Calculated properties

* CuFeS2 [I-42d], share: 10: HSE06 with 10% exact exchange band gap by HSE06 with 10% exact exchange 0.57 eV; vs expt.: band gap = 0.53 eV (chalcopyrite)
* FeOCl-type zirconium nitride bromide: r2SCAN+D4 theoretical Kane energy of the transition across the least direct gap 1.68 eV, theoretical height of the onset of absorption above the band gap 0.01 eV
* L12 AlPt3: DFT (r2SCAN) volume 14.7 Å³ per atom
* LiI3 [P42/mcm, no. 132]: r2SCAN+D4 theoretical least direct gap 1.24 eV
* KSbTe2 [Fdd2, no. 43]: r2SCAN, of the electrons alone, at long wavelengths birefringence 0.670, refractive index 3.034
* NiAs-type scandium monotelluride [P63/mmc, no. 194]: DFT (PBEsol) density 5.84 g/cm³, states at Fermi level 0.79 per eV per atom; vs expt.: density = 5.65 g/cm³ (hexagonal, 298 K)
* Li2NaAs [Imm2, no. 44]: DFT (r2SCAN) density 2.77 g/cm³, cohesive energy 2.45 eV/atom
* LaBi3 [Pm-3m]: PBEsol with the coupling to phonons Sommerfeld coefficient γ 9.62 mJ/(mol K²)